Computed values

Crystal; Space group; Functional; Remark; Result
strontium bismuth uranium oxide SrBiUO2; No. 107; r2SCAN meta-GGA; -; "sizes of spin moments (with spin-orbit coupling, U) 1.43 μB; net spin moment (with spin-orbit coupling) 1.85 μB per formula unit"
yttrium indium germanide Y5In2Ge; No. 140; r2SCAN meta-GGA; -; electrons outside the atoms per formula unit 0.25
NASICON-type Ti4Sn(PO4)6; -; r2SCAN meta-GGA; -; elastic constant (C15) -0.8 GPa
sodium bismuth magnesium oxide Na3BiMg2O6; No. 12; r2SCAN meta-GGA; -; "quadrupole coupling size (Mg) 3.15 MHz; highest NQR line (Mg) 0.944 MHz"
uranium neptunium oxide U2Np3O10; No. 2; r²SCAN+U shifted to the HSE06 gap; -; "refractive index at 589 nm (at 55° from c) 2.60; refractive index at 589 nm (at 13° from b) 2.88; refractive index at 589 nm (at 44° from c) 3.44"
intermetallic Pt5CuZn6; No. 65; r2SCAN meta-GGA; -; resistivity times mean free path along worst axis 15.5 ×10⁻¹⁶ Ω m²
lithium cerium telluride LiCe5Te8; No. 5; r²SCAN+rVV10; -; "mean Bader basin volume (Li) 4.7 Å³; mean Bader basin volume (Ce) 22.2 Å³; mean Bader basin volume (Te) 40.1 Å³"
calcium aluminum germanide Ca2Al3Ge; No. 25; r2SCAN meta-GGA; -; "reflectance (450 nm) 40 %; reflectance (550 nm) 50 %; reflectance (633 nm) 47 %; reflectance (650 nm) 46 %"
Zn2SiAs3; No. 44; r2SCAN meta-GGA; -; "states at the Fermi level per eV per atom of its element (Zn 3d) 0.016; states at the Fermi level per eV per atom of its element (Si 3p) 0.016; states at the Fermi level per eV per atom of its element (As 4s) 0.005; states at the Fermi level per eV per atom of its element (As 4p) 0.33"
lanthanum bismuth telluride La3BiTe2; No. 65; r²SCAN+rVV10; -; "reflectance (450 nm) 28 %; reflectance (550 nm) 26 %; reflectance (633 nm) 27 %; reflectance (650 nm) 26 %"
intermetallic CaPdGa4; No. 63; r2SCAN meta-GGA; -; "shear modulus 37.1 GPa; Young's modulus 95.4 GPa; Poisson ratio 0.29; density 6.39 g/cm³; hydrostatic bulk modulus 74.2 GPa; universal anisotropy index 0.50"
VRuIrZn; F-43m; r2SCAN meta-GGA; -; "mean Bader basin volume (V) 8.8 Å³; mean Bader basin volume (Ru) 15.9 Å³; mean Bader basin volume (Ir) 18.8 Å³; mean Bader basin volume (Zn) 9.9 Å³"
ordered W0.75Mo0.25Cr; No. 123; r2SCAN meta-GGA; -; "resistivity times mean free path along worst axis 11.1 ×10⁻¹⁶ Ω m²; spin polarisation of current -18 %"
IrPdSb4; P21/c; r2SCAN meta-GGA; -; mean interband ε2 from 800 to 2500 nm 24
sodium copper cadmium selenide NaCuCdSe2; No. 13; r2SCAN meta-GGA; -; "nearest neighbours (Cu–Se) 2.24 Å; nearest neighbours (Cd–Se) 2.73 Å; nearest neighbours (Na–Se) 3.02 Å"
thallium cobalt bromide Tl2CoBr4; No. 11; r²SCAN+U+rVV10; -; volume 31.8 Å³/atom
silver cobalt sulfide AgCoS2; No. 160; r2SCAN meta-GGA; -; distance to the next valence band 0.00 eV
erbium chromium silicide ErCr2Si2; No. 139; r2SCAN meta-GGA; -; "plasma frequency 3.10 eV; rms Fermi velocity 3.69 ×10⁵ m/s; resistivity times mean free path 20.8 ×10⁻¹⁶ Ω m²; lowest plasma frequency 2.65 eV; highest plasma frequency 3.30 eV; resistivity times mean free path along best axis 18.9 ×10⁻¹⁶ Ω m²"
lithium lead manganese fluoride Li2PbMnF6; No. 146; r²SCAN+U; -; energy of formation -2.89 eV/atom
calcium scandium germanide CaScGe; No. 129; r2SCAN meta-GGA; -; "absorption of a small sphere in water (400 to 700 nm) 13 μm²/μm³; absorption of a small sphere in water (700 to 1350 nm) 3.2 μm²/μm³"
epsilon-TiH2; I4/mmm; r2SCAN meta-GGA; -; "elastic constant (C11) 238 GPa; elastic constant (C12) 107 GPa; elastic constant (C13) 117 GPa; elastic constant (C33) 186 GPa; elastic constant (C44) 19.8 GPa; elastic constant (C66) 6.7 GPa"
Mg2Pd3P; R-3m; r2SCAN meta-GGA; -; "permittivity at 633 nm (ε1) -8.5; permittivity at 633 nm (ε2) 18"
LiGa(PO4)F; No. 2; HSE06 hybrid DFT; -; "computed least direct gap 6.67 eV; computed band gap with spin-orbit coupling 6.67 eV"
Ba6PdAu2; P21/c; r2SCAN meta-GGA; -; states at the Fermi level 0.83 per eV per atom
barium promethium bismuth oxide Ba2PmBiO6; No. 12; HSE06 hybrid DFT; 4f levels left out; "computed least direct gap 3.66 eV; computed band gap with spin-orbit coupling 3.57 eV; computed least direct gap with spin-orbit coupling 3.68 eV"
scandium titanium niobium nitride Sc3Ti2NbN6; No. 12; r2SCAN meta-GGA; -; "permittivity at 633 nm (ε1) -5.0; permittivity at 633 nm (ε2) 4.1"
Sc4CoRh2In; R-3m; r2SCAN meta-GGA; -; computed band gap 0.00 eV
intermetallic La2Ru2Zn15; No. 166; r2SCAN meta-GGA; -; "absorption of a small sphere in water (400 to 700 nm) 16 μm²/μm³; absorption of a small sphere in water (700 to 1350 nm) 3.7 μm²/μm³"
CeMnAl2; Cmcm; r2SCAN meta-GGA; -; "plasma frequency 1.53 eV; rms Fermi velocity 2.77 ×10⁵ m/s; resistivity times mean free path 62.9 ×10⁻¹⁶ Ω m²; lowest plasma frequency 1.10 eV; highest plasma frequency 1.79 eV; resistivity times mean free path along best axis 46.2 ×10⁻¹⁶ Ω m²"
Sr3Ag8Al3; C2/m; r2SCAN meta-GGA; -; "permittivity at 633 nm (ε1) -10; permittivity at 633 nm (ε2) 13"
sodium lithium uranium chloride NaLi2UCl6; No. 146; r²SCAN+U; -; "electron density of states mass 19 m_e; effective density of conduction states at 300 K 2.2e+21 per cm³; distance to the next conduction band of its spin 0.00 eV; distance to the conduction bottom of the other spin 0.59 eV; hole density of states mass 34 m_e; effective density of valence states at 300 K 5e+21 per cm³"
intermetallic Ti2Pd2In; No. 136; r2SCAN meta-GGA; -; "colour CIELAB (L*) 82; colour CIELAB (a*) -2; colour CIELAB (b*) 6; colour CIELAB (C*) 7"